First-principles data

crystal, system, method, remark, result
Pt4 cluster adsorbed on clean TiN(100), "lowest-energy geometry found, no chemical reaction with the support", PBEsol, "the same calculation in r2SCAN+rVV10 missed its lab check; a larger cell may hold a lower, longer shape", "Eb = [n E_adatom/slab − E_cluster/slab − (n − 1) E_slab]/n 0.95 eV; adatom detachment energy (one atom, final state an isolated adatom) 1.33 eV; formation energy per atom with respect to bulk metal 1.14 eV; splitting energy into 2-atom + 2-atom adsorbed clusters 2.26 eV"
Co2 on θ-TaN(0001) terminated by a full NH layer in place of the next N, "lowest-energy geometry found, no chemical reaction with the support", PBEsol, the same calculation in r2SCAN+rVV10 missed its lab check; rests on an intact structure that is metastable against reacting with the surface; an idealized termination, "Eb = [n E_adatom/slab − E_cluster/slab − (n − 1) E_slab]/n -0.48 eV; adatom detachment energy (one atom, final state an isolated adatom) -0.96 eV; formation energy per atom with respect to bulk metal 2.69 eV; energy released per atom on forming the adsorbed cluster from free gas-phase atoms (positive if exothermic) 3.13 eV"
adsorbed copper cluster of 5 atoms on clean α-Al2O3(0001), "lowest-energy geometry found, no chemical reaction with the support", rev-vdW-DF2, the same calculation in r2SCAN+rVV10 missed its lab check; the flat form isn't level, "Eb = [n E_adatom/slab − E_cluster/slab − (n − 1) E_slab]/n 1.32 eV; adatom detachment energy (one atom, final state an isolated adatom) 1.55 eV; formation energy per atom with respect to bulk metal 1.21 eV; energy released per atom on forming the adsorbed cluster from free gas-phase atoms (positive if exothermic) 2.39 eV; splitting energy into 3-atom + 2-atom adsorbed clusters 1.26 eV"
Ru3 cluster on H-terminated Si(110) (one H per top Si atom), "lowest-energy structure found, surface reactions included", PBEsol, "the same calculation in r2SCAN+rVV10 missed its lab check; it reacts with the surface, and a lower structure may well be missing", Eb = [n E_adatom/slab − E_cluster/slab − (n − 1) E_slab]/n 0.68 eV; formation energy per atom with respect to bulk metal 0.98 eV; energy released per atom on forming the adsorbed cluster from free gas-phase atoms (positive if exothermic) 6.79 eV
Ta(110)-supported Co2 cluster, "lowest-energy geometry found, no chemical reaction with the support", RPBE, the same calculation in r2SCAN+rVV10 missed its lab check; its magnetic state differs between methods, "Eb = [n E_adatom/slab − E_cluster/slab − (n − 1) E_slab]/n -0.05 eV; adatom detachment energy (one atom, final state an isolated adatom) -0.11 eV; formation energy per atom with respect to bulk metal 0.03 eV; energy released per atom on forming the adsorbed cluster from free gas-phase atoms (positive if exothermic) 4.32 eV"
a 2-atom Ni cluster on monolayer MoSe2, "lowest form found, unreacted with the surface", rev-vdW-DF2, the same calculation in r2SCAN+rVV10 missed its lab check; rests on an intact structure that is metastable against reacting with the surface, "Eb = [n E_adatom/slab − E_cluster/slab − (n − 1) E_slab]/n -0.06 eV; adatom detachment energy (one atom, final state an isolated adatom) -0.12 eV; formation energy per atom with respect to bulk metal 1.93 eV"
In_2 on single-layer WSe2, "lowest-energy geometry found, no chemical reaction with the support", HSE06+D3(BJ)//r2SCAN+rVV10, the same calculation in r2SCAN+rVV10 missed its lab check, "Eb = [n E_adatom/slab − E_cluster/slab − (n − 1) E_slab]/n 0.32 eV; adatom detachment energy (one atom, final state an isolated adatom) 0.64 eV; energy released per atom on forming the adsorbed cluster from free gas-phase atoms (positive if exothermic) 1.42 eV"
Ir_6 on one layer of hexagonal BN (h-BN), "lowest-energy geometry found, no chemical reaction with the support", rev-vdW-DF2, the same calculation in r2SCAN+rVV10 missed its lab check, "Eb = [n E_adatom/slab − E_cluster/slab − (n − 1) E_slab]/n 3.59 eV; adatom detachment energy (one atom, final state an isolated adatom) 5.25 eV; formation energy per atom with respect to bulk metal 3.11 eV; energy released per atom on forming the adsorbed cluster from free gas-phase atoms (positive if exothermic) 4.60 eV; splitting energy into 4-atom + 2-atom adsorbed clusters 5.09 eV; splitting energy into 3-atom + 3-atom adsorbed clusters 5.86 eV"
2-atom Ir cluster on bare hexagonal La2O3(0001), "lowest-energy structure found, surface reactions included", PBEsol, "the same calculation in r2SCAN+rVV10 missed its lab check; may include a change of the surface itself; it reacts with the surface, and a lower structure may well be missing", Eb = [n E_adatom/slab − E_cluster/slab − (n − 1) E_slab]/n 1.15 eV; formation energy per atom with respect to bulk metal 3.38 eV; energy released per atom on forming the adsorbed cluster from free gas-phase atoms (positive if exothermic) 5.00 eV
Co2 cluster adsorbed on clean GaAs(110), "lowest-energy structure found, surface reactions included", rev-vdW-DF2, "the same calculation in r2SCAN+rVV10 missed its lab check; an atom lies within the surface; it reacts with the surface, and a lower structure may well be missing", Eb = [n E_adatom/slab − E_cluster/slab − (n − 1) E_slab]/n 0.51 eV; formation energy per atom with respect to bulk metal 1.31 eV; energy released per atom on forming the adsorbed cluster from free gas-phase atoms (positive if exothermic) 3.86 eV
W(110)-supported Sb3 cluster, "lowest-energy geometry found, no chemical reaction with the support", RPBE, the same calculation in r2SCAN+rVV10 missed its lab check, "Eb = [n E_adatom/slab − E_cluster/slab − (n − 1) E_slab]/n -0.16 eV; adatom detachment energy (one atom, final state an isolated adatom) -0.27 eV; energy released per atom on forming the adsorbed cluster from free gas-phase atoms (positive if exothermic) 4.01 eV"
a 4-atom Cu cluster on bare β-Mo2N(001), "lowest form found, unreacted with the surface", r2SCAN+rVV10, this method missed its lab check; the slab's magnetism may be an artefact, "Eb = [n E_adatom/slab − E_cluster/slab − (n − 1) E_slab]/n 0.12 eV; adatom detachment energy (one atom, final state an isolated adatom) 0.32 eV; formation energy per atom with respect to bulk metal 0.48 eV; energy released per atom on forming the adsorbed cluster from free gas-phase atoms (positive if exothermic) 3.66 eV; splitting energy into 2-atom + 2-atom adsorbed clusters 1.27 eV"
a 4-atom In cluster on monolayer MoS2, "lowest form found, unreacted with the surface", rev-vdW-DF2, "the same calculation in r2SCAN+rVV10 missed its lab check; a larger cell may hold a lower, longer shape", "Eb = [n E_adatom/slab − E_cluster/slab − (n − 1) E_slab]/n 0.44 eV; adatom detachment energy (one atom, final state an isolated adatom) 1.01 eV; energy released per atom on forming the adsorbed cluster from free gas-phase atoms (positive if exothermic) 1.73 eV; splitting energy into 2-atom + 2-atom adsorbed clusters 1.33 eV"
Mo2 cluster adsorbed on clean ZrN(100), "lowest-energy geometry found, no chemical reaction with the support", PBEsol, the same calculation in r2SCAN+rVV10 missed its lab check, "Eb = [n E_adatom/slab − E_cluster/slab − (n − 1) E_slab]/n 0.97 eV; adatom detachment energy (one atom, final state an isolated adatom) 1.95 eV; formation energy per atom with respect to bulk metal 2.52 eV; energy released per atom on forming the adsorbed cluster from free gas-phase atoms (positive if exothermic) 4.60 eV"
3-atom W cluster on β-Si3N4(0001) with 6.0 Si-H and 6.0 NH per nm², "lowest-energy structure found, surface reactions included", rev-vdW-DF2, "the same calculation in r2SCAN+rVV10 missed its lab check; it reacts with the surface, and a lower structure may well be missing", Eb = [n E_adatom/slab − E_cluster/slab − (n − 1) E_slab]/n 2.28 eV; formation energy per atom with respect to bulk metal 3.19 eV; energy released per atom on forming the adsorbed cluster from free gas-phase atoms (positive if exothermic) 5.54 eV
3-atom Cu cluster on bare C54-TiSi2(001), "lowest-energy structure found, surface reactions included", r2SCAN+rVV10, "this method missed its lab check; may include a change of the surface itself; it reacts with the surface, and a lower structure may well be missing; the thin slab distorts; the surface is metastable, as it has a lower form", Eb = [n E_adatom/slab − E_cluster/slab − (n − 1) E_slab]/n -0.10 eV; formation energy per atom with respect to bulk metal -0.08 eV; energy released per atom on forming the adsorbed cluster from free gas-phase atoms (positive if exothermic) 4.21 eV
Ru(0001)-supported Rh4 cluster, "lowest-energy geometry found, no chemical reaction with the support", RPBE, "the same calculation in r2SCAN+rVV10 missed its lab check; a larger cell may hold a lower, longer shape", "Eb = [n E_adatom/slab − E_cluster/slab − (n − 1) E_slab]/n 0.26 eV; adatom detachment energy (one atom, final state an isolated adatom) 0.40 eV; formation energy per atom with respect to bulk metal 0.35 eV; energy released per atom on forming the adsorbed cluster from free gas-phase atoms (positive if exothermic) 4.63 eV; splitting energy into 2-atom + 2-atom adsorbed clusters 0.60 eV"
cluster of 5 Bi atoms on graphene, "lowest-energy geometry found, no chemical reaction with the support", rev-vdW-DF2, the same calculation in r2SCAN+rVV10 missed its lab check, "Eb = [n E_adatom/slab − E_cluster/slab − (n − 1) E_slab]/n 2.03 eV; adatom detachment energy (one atom, final state an isolated adatom) 1.46 eV; energy released per atom on forming the adsorbed cluster from free gas-phase atoms (positive if exothermic) 2.22 eV; splitting energy into 3-atom + 2-atom adsorbed clusters 2.12 eV"
Au_4 on single-layer WS2, "lowest-energy geometry found, no chemical reaction with the support", rev-vdW-DF2, the same calculation in r2SCAN+rVV10 missed its lab check, "Eb = [n E_adatom/slab − E_cluster/slab − (n − 1) E_slab]/n 1.26 eV; adatom detachment energy (one atom, final state an isolated adatom) 2.03 eV; formation energy per atom with respect to bulk metal 1.29 eV; energy released per atom on forming the adsorbed cluster from free gas-phase atoms (positive if exothermic) 2.08 eV; splitting energy into 2-atom + 2-atom adsorbed clusters 1.02 eV"
a 5-atom Rh cluster on Ti(0001), "lowest form found, unreacted with the surface", RPBE, "the same calculation in r2SCAN+rVV10 missed its lab check; a larger cell may hold a lower, longer shape; the slab's magnetism may be an artefact", "Eb = [n E_adatom/slab − E_cluster/slab − (n − 1) E_slab]/n -0.05 eV; adatom detachment energy (one atom, final state an isolated adatom) -0.14 eV; formation energy per atom with respect to bulk metal -1.12 eV; energy released per atom on forming the adsorbed cluster from free gas-phase atoms (positive if exothermic) 6.11 eV; splitting energy into 3-atom + 2-atom adsorbed clusters -0.09 eV"
Cu(100)-supported In4 cluster, "lowest-energy geometry found, no chemical reaction with the support", PBEsol, the same calculation in r2SCAN+rVV10 missed its lab check, "Eb = [n E_adatom/slab − E_cluster/slab − (n − 1) E_slab]/n 0.04 eV; adatom detachment energy (one atom, final state an isolated adatom) 0.10 eV; energy released per atom on forming the adsorbed cluster from free gas-phase atoms (positive if exothermic) 3.17 eV; splitting energy into 2-atom + 2-atom adsorbed clusters 0.09 eV"
a 6-atom Ag cluster on bare TiC(100), "lowest form found, unreacted with the surface", RPBE, the same calculation in r2SCAN+rVV10 missed its lab check, "Eb = [n E_adatom/slab − E_cluster/slab − (n − 1) E_slab]/n 0.53 eV; adatom detachment energy (one atom, final state an isolated adatom) 0.76 eV; formation energy per atom with respect to bulk metal 0.47 eV; energy released per atom on forming the adsorbed cluster from free gas-phase atoms (positive if exothermic) 1.55 eV; splitting energy into 4-atom + 2-atom adsorbed clusters 0.88 eV; splitting energy into 3-atom + 3-atom adsorbed clusters 0.15 eV"
Sn2 cluster adsorbed on clean GaN(10-10), "lowest-energy geometry found, no chemical reaction with the support", r2SCAN+rVV10, this method missed its lab check, "Eb = [n E_adatom/slab − E_cluster/slab − (n − 1) E_slab]/n 0.34 eV; adatom detachment energy (one atom, final state an isolated adatom) 0.68 eV; energy released per atom on forming the adsorbed cluster from free gas-phase atoms (positive if exothermic) 3.18 eV"
"a 4-atom Rh cluster on bare WC(0001), ending in W", "lowest form found, unreacted with the surface", r2SCAN+rVV10, "this method missed its lab check; a larger cell may hold a lower, longer shape", "Eb = [n E_adatom/slab − E_cluster/slab − (n − 1) E_slab]/n 0.25 eV; adatom detachment energy (one atom, final state an isolated adatom) 0.37 eV; formation energy per atom with respect to bulk metal -0.33 eV; energy released per atom on forming the adsorbed cluster from free gas-phase atoms (positive if exothermic) 6.12 eV; splitting energy into 2-atom + 2-atom adsorbed clusters 0.79 eV"
a 6-atom Ir cluster on α-cristobalite SiO2(101) with 4.9 NH2 per nm², "lowest form found, unreacted with the surface", rev-vdW-DF2, "the same calculation in r2SCAN+rVV10 missed its lab check; may include a change of the surface itself; the program warned about an electronic state; the surface is metastable, as it has a lower form", Eb = [n E_adatom/slab − E_cluster/slab − (n − 1) E_slab]/n 1.55 eV; formation energy per atom with respect to bulk metal 2.94 eV; energy released per atom on forming the adsorbed cluster from free gas-phase atoms (positive if exothermic) 4.77 eV
a 3-atom Au cluster on bare monoclinic HfO2(-111), "lowest form found, unreacted with the surface", PBEsol, the same calculation in r2SCAN+rVV10 missed its lab check, "Eb = [n E_adatom/slab − E_cluster/slab − (n − 1) E_slab]/n 1.04 eV; adatom detachment energy (one atom, final state an isolated adatom) 0.80 eV; formation energy per atom with respect to bulk metal 1.45 eV; energy released per atom on forming the adsorbed cluster from free gas-phase atoms (positive if exothermic) 2.28 eV"
W_2 on single-layer MoTe2, "lowest-energy geometry found, no chemical reaction with the support", PBEsol, the same calculation in r2SCAN+rVV10 missed its lab check; an atom lies within the surface; includes the cost of raising sunken adatoms to the surface; rests on an intact structure that is metastable against reacting with the surface, "Eb = [n E_adatom/slab − E_cluster/slab − (n − 1) E_slab]/n -1.77 eV; adatom detachment energy (one atom, final state an isolated adatom) -3.54 eV"
2-atom Ag nucleus on Ag(111) (homoepitaxy), "lowest-energy geometry found, no chemical reaction with the support", RPBE, the same calculation in r2SCAN+rVV10 missed its lab check, "Eb = [n E_adatom/slab − E_cluster/slab − (n − 1) E_slab]/n 0.03 eV; adatom detachment energy (one atom, final state an isolated adatom) 0.05 eV; formation energy per atom with respect to bulk metal 0.45 eV; energy released per atom on forming the adsorbed cluster from free gas-phase atoms (positive if exothermic) 1.57 eV"
Cu_4/1T-HfS2 (monolayer), "lowest-energy geometry found, no chemical reaction with the support", HSE06+D3(BJ)//r2SCAN+rVV10, the same calculation in r2SCAN+rVV10 missed its lab check; the program warned about an electronic state, Eb = [n E_adatom/slab − E_cluster/slab − (n − 1) E_slab]/n -0.10 eV; energy released per atom on forming the adsorbed cluster from free gas-phase atoms (positive if exothermic) 2.33 eV; splitting energy into 2-atom + 2-atom adsorbed clusters 0.76 eV
supported Mo_5 on the bare CoSi2(111) surface terminated by the Si-Co-Si trilayer, "lowest-energy geometry found, no chemical reaction with the support", r2SCAN+rVV10, "this method missed its lab check; a larger cell may hold a lower, longer shape; rests on an intact structure that is metastable against reacting with the surface", "Eb = [n E_adatom/slab − E_cluster/slab − (n − 1) E_slab]/n -0.94 eV; adatom detachment energy (one atom, final state an isolated adatom) -1.64 eV; formation energy per atom with respect to bulk metal 0.92 eV; energy released per atom on forming the adsorbed cluster from free gas-phase atoms (positive if exothermic) 5.06 eV"
Al(111)-supported W5 cluster, "lowest-energy geometry found, no chemical reaction with the support", RPBE, the same calculation in r2SCAN+rVV10 missed its lab check; rests on an intact structure that is metastable against reacting with the surface, "Eb = [n E_adatom/slab − E_cluster/slab − (n − 1) E_slab]/n 1.89 eV; adatom detachment energy (one atom, final state an isolated adatom) 2.43 eV; formation energy per atom with respect to bulk metal 2.14 eV; energy released per atom on forming the adsorbed cluster from free gas-phase atoms (positive if exothermic) 5.51 eV"
adsorbed tungsten cluster of 2 atoms on clean α-MoO3(010), "lowest-energy geometry found, no chemical reaction with the support", HSE06+D3(BJ)//r2SCAN+rVV10, the same calculation in r2SCAN+rVV10 missed its lab check; an atom lies within the surface; a much lower form may have been missed; rests on an intact structure that is metastable against reacting with the surface; the program warned about an electronic state, "Eb = [n E_adatom/slab − E_cluster/slab − (n − 1) E_slab]/n -0.81 eV; adatom detachment energy (one atom, final state an isolated adatom) -1.62 eV"